Within HSE06 ΔSCF on r2SCAN geometries, a Ga atom (with a share of the trapped electrons; neighbours O at 1.88, 1.91 and 1.95 Å; nearest metal Ga at 2.44 Å; 3.81 Å from the defect) at interstitial H (charge -1; as a hydroxyl; nearest metals Ga at 2.4 Å, Ga at 2.5 Å, Ga at 2.5 Å, Ga at 2.6 Å and Ga at 2.7 Å) in amorphous Ga2O3 (a-Ga2O3) (remark: not checked against measurements; a learned potential made the glass; metals trap two of the electrons, and in HSE06 such forms are almost never as stable as charge +1; includes a lasting rearrangement of the glass; without the cell's charged background, about 0.2 eV higher per unit of positive charge) is found to have a gallium 2p core-level binding energy minus its mean value in the film without defects of -0.33 eV.
A Ga atom (with a share of the trapped electrons; neighbours O at 1.84, 1.89 and 1.99 Å; nearest metal In at 2.81 Å; 1.64 Å from the defect) at an O vacancy (charge 0; the missing O was bonded to 2 In and 1 Ga; nearest metals Ga at 1.6 Å, In at 1.8 Å, In at 2.4 Å, Ga at 3.3 Å and Zn at 3.4 Å) in amorphous InGaZnO4 (cooled at 3 K/ps) was studied in HSE06 ΔSCF on r2SCAN geometries (remark: not checked against measurements; a learned potential made the glass), where its gallium 2p core-level binding energy minus its mean value in the film without defects equals -0.49 eV.